First-principles data

Crystal	Space group	Method	Volume [Å³ per atom]
LaBiAl2O6	#125	DFT-r2SCAN	11